First-principles data

Q: What does ωB97M-V with measured sublimation enthalpies and rev-vdW-DF2's formation energy of the solid give for the reaction MoOCl4(g) + 3 SiH3CH3(g) → MoSi2(s) + SiCl4(g) + CO(g) + 6 H2(g) + 2 CH3(g) (remark: this method missed its lab check)?
A: The 298 K reaction enthalpy is 0.13 eV.

Q: What does PBEsol give for the band of the O-H stretch of weakly hydrogen-bonded OH bonded to Si (the highest in wavenumber of 3 such; one mode per cell) at the reacting site after the step O-H* + HfCp2Cl2 → O-Hf(C5H5)2Cl* + HCl on hydroxylated (101) face of α-cristobalite SiO2 with 4.9 OH nm⁻² present as single silanols (1.6 nm² surface cell) (remark: not checked against measurements; the product may have lower forms; rough, from few k-points)?
A: The absolute IR intensity A per cell (E ∥ surface, both directions summed) is 280 km/mol.

Q: What does r2SCAN+rVV10 give for a surface Hf atom (bonded to 6 O, and to N of the adsorbate; 1.8 Å below the adsorbate-free surface's top heavy atom; one of 2 alike) beside the adsorbed product of the step O-H* + Ga(NMe2)3 → O-Ga(NMe2)2* + HNMe2 on hydroxylated monoclinic HfO2 (-111) facet with 2.3 terminal OH and 2.3 μ-OH groups per nm² (surface coverage 0.76 nm⁻²) (remark: the product may have lower forms)?
A: The shortest Hf-O bond distance is 2.04 Å, the largest bond length d(Hf–O) is 2.29 Å and the Hf–N(ads) bond length is 2.56 Å.

Q: What does binary-encounter-Bethe (BEB) theory on G0W0 levels//ωB97X-D3(BJ) give for gaseous PCl2(NHMe) (name: dichloro(methylamino)phosphine) (remark: not checked against measurements)?
A: The total ionisation cross section σ_ion for 12 eV electrons is 0.584 Å², the total ionisation cross section σ_ion for 15 eV electrons is 2.48 Å², the total ionisation cross section σ_ion for 20 eV electrons is 6.14 Å², the total ionisation cross section σ_ion for 30 eV electrons is 11.2 Å², the total ionisation cross section σ_ion for 50 eV electrons is 15.2 Å² and the total ionisation cross section σ_ion for 70 eV electrons is 15.8 Å².

Task: estimate the rev-vdW-DF2 result for an ordered monolayer of the carboxylic acid C11H5F17O2 (R-COOH → RCOO* + ½ H2, R = 1H,1H,2H,2H-perfluorodecyl) on bare Au(111) substrate (coverage 3.43 molecules nm⁻², 1 per surface cell) (remark: without the herringbone reconstruction).
Answer: number of gauche defects in the tails 0 per cell, mean count of surface attachment bonds 2 per molecule and average O–Au bond length (molecule–surface) 2.25 Å

Task: estimate the LC-ωPBE-D3(BJ)/SMD//B3LYP-D4 result for the aqueous cleavage of the Si-O bond of SiF-O at a corner of the prism Si6O9, on the edge between its two triangles, whose other corners bear H (a cluster model of SiO2) by water (associative reaction in pure water with 3 more waters included explicitly, alternative to the lowest route found) (remark: this method missed its lab check).
Answer: Gibbs free energy of activation ΔG‡ at 25 °C for the greatest climb from the reactants or any previously reached minimum 59.6 kJ/mol

Q: What does HSE06 on r2SCAN geometries give for a Zn atom (bonded to 4 O at 1.93 to 2.26 Å) in amorphous oxide of In and Zn in the atomic ratio 1:3 (defect-free quenched configuration #5) (remark: such values missed their lab check; a learned potential made the glass)?
A: The ⁶⁷Zn quadrupole coupling constant (C_Q) is 36.4 MHz.

Q: What does RPBE give for W replacing Ru at the Σ9 (221) symmetric tilt boundary about [1-10] in CsCl-type RuAl (area per solute atom of 0.80 nm²) (remark: not checked against measurements; the fracture surfaces are metastable)?
A: The solute-induced change in the work of separation per solute atom in the Rice-Wang model, lowest-energy site on either fracture surface (negative = embrittling) is -0.70 eV.